## YScN2 [P4/mmm], (110) surface, 9.4 Å film
AM05 results
electron work function: 2.79 eV

## Cl8Li6V [Fm-3m], neutral Cl vacancy (Vac_{Cl}) (6-fold site), 30 atoms per supercell
r2SCAN results
average nearest-neighbor outward relaxation at the defect site: -0.005 angstrom
greatest distance moved by any host atom: 0.032 angstrom

## LaSiY [I4/mmm]
PBEsol results
calculated band gap: 0.00 eV

## rutile VO2 [P42/mnm], W substituting for V, 1 in 8
LAK results
density of states within about 0.4 eV of the Fermi energy: 0.301 states/eV per atom
spin polarization around the Fermi energy: 99.79 %
total spin magnetic moment of the cell: 9 μ_B
max. atomic spin moment m_s: 1.429 μ_B

## ordered In0.5Al0.5P [P-4m2], neutral antisite In on the Al sublattice (InAl), vs. pure elements, 32 atoms/cell
LDA results
remark: doubtful: it includes the strain energy of another functional's geometry
ΔE_f: 0.69 eV

## Fe3Sn, (0001) film, about 8 Å thick
PBEsol results
density of states within about 0.2 eV of the Fermi energy: 0.747 states/eV per atom
spin polarization around the Fermi energy: -29.54 %
max. atomic spin moment m_s: 2.368 μ_B

## ordered Sn0.375Si0.625 [R3m], neutral Si vacancy (VSi) (site 3 of 5), 32 atoms per supercell
PBE results
density of states within about 0.4 eV of the Fermi energy: 0.089 states/eV per atom

## LuRbSe2 [R-3m], Sb atom occupying a Se lattice site (SbSe), substituted fraction x = 1/14
PBE results
a: 4.181 angstrom
unit cell dimension c: 24.17 angstrom
average of the 3 shortest interatomic distances from the doping site: 3.052 angstrom
per-atom volume change ΔV/V_0: 1.804 %

## Fe5Co3 [Im-3m], Mn substituting for Co, 1 in 12
PBEsol results
substitution energy: 0.63 eV

## CdI2-type GeI2 [P-3m1], sheet, 4 layers
PBE0@PBE results
electron affinity χ: 3.18 eV

## Sc2Pt3Si2 [Pbam], (010) surface, 13.1 Å film
PBE results
electron work function: 3.65 eV

## FISr, atomically thin sheet
PBEsol results
ionization potential: 6.75 eV